[DFT-PBEsol] Zr6AlSn in P4/mmm: average DOS within approximately ±0.2 eV of the Fermi level = 0.888 states/eV per atom, Hill shear modulus = 46.73 GPa, Hill Young's modulus E_H = 122.5 GPa, single-crystal elastic constant C11 = 138.6 GPa, single-crystal elastic constant C12 = 89.21 GPa, single-crystal elastic constant C13 = 95.23 GPa
[DFT-r2SCAN] ZrNiCuSi2 in I-4m2, -2.4% uniaxial strain along [100]: average DOS within approximately ±0.2 eV of the Fermi level = 0.268 states/eV per atom, E_strained − E_unstrained = 5.075 meV/atom, stress along the uniaxial loading direction (positive for tension) = -4.821 GPa
[OFR2] orthorhombic Sc2SiGe in Amm2, orthorhombic: average DOS within approximately ±0.2 eV of the Fermi level = 0.491 states/eV per atom, average band velocity magnitude at E_F = 4.488 10⁵ m/s
[DFT-HSE06] monoclinic Ti2Zr4B3C in C2, monoclinic: average DOS within approximately ±0.2 eV of the Fermi level = 0.345 states/eV per atom
[DFT-HSE06] orthorhombic Nb4C3N in Cmmm, orthorhombic: average DOS within approximately ±0.2 eV of the Fermi level = 0.236 states/eV per atom
[HISS] WRu2Ni in I4/mmm, on the lattice of WCo2Ni: average DOS within approximately ±0.2 eV of the Fermi level = 0.499 states/eV per atom, spin polarisation near the Fermi level = -8.43 %, largest local magnetic moment (spin contribution) = 0.725 μ_B
[TM] cubic YNi2 in Fd-3m, cubic: average DOS within approximately ±0.2 eV of the Fermi level = 0.527 states/eV per atom
[r²SCAN+rVV10] trigonal Sn3C2Si3 in P3m1, trigonal: average DOS within approximately ±0.2 eV of the Fermi level = 0.302 states/eV per atom